Calculated properties

| Compound | Space group | Case | Method | Remark | Result |
|---|---|---|---|---|---|
| Sr3AsSb | Pmmn | - | SevenNet-0 (machine-learned potential) | - | bulk modulus 28 GPa |
| LaScIn2O6 (lanthanum scandium indium oxide) | R-3 | uniaxial strain ε = -1.6% along [11-20] | DFT-HSE06 | - | calculated band gap 4.4 eV |
| HfAuGa intermetallic | F-43m | - | HSEsol | - | calculated smallest direct gap 1.280 eV |
| Ba2SrRuO6 (barium strontium ruthenium oxide) | I4/m | -1.5% biaxial (001) strain at constant perpendicular cell length | PET-OMat-S (machine-learned potential) | not the ground state; without LO-TO splitting | highest zone-center phonon 712 cm⁻¹ |
| Pt2CuAl6 intermetallic | P-3m1 | - | PET-OMAD-S (machine-learned potential) | - | formation energy -0.6 eV per atom |
| Ba5SnS6 (barium tin sulfide) | C2/m | - | DFT (LDA) | - | calculated band gap 1.8 eV |
| Au2RbPS4 | I222 | at the lattice parameters of RbAu2PSe4 | DFT-HSE06 | without LO-TO splitting | highest zone-center phonon 518 cm⁻¹ |
| ordered In1.5Ga0.5Sb | P-3m1 | - | DFT-HSE06 | - | density of states within about 0.4 eV of the Fermi level 0.327 states/eV per atom; highest zone-centre vibration of the computed cell 119.4 cm⁻¹; energy of mixing from In2Sb and Ga2Sb in the P63/mmc structure 9.921 meV/atom |
| LiZnBiF6 | P3 | - | SevenNet-0 (machine-learned potential) | - | formation energy -2.4 eV per atom |
| SnCd4SiO8 | P2/m | - | OFR2 | - | volume 12 Å³ per atom |
| HP-clinoenstatite MgSiO3 | - | -2.25% biaxial (001) strain at constant perpendicular cell length | PET-OMat-S (machine-learned potential) | - | lowest optical phonon at the zone centre (negative if imaginary) 165.9 cm⁻¹ |
| Rb2GeCl2Br4 | C2/m | - | LAK | - | calculated band gap 1.5 eV |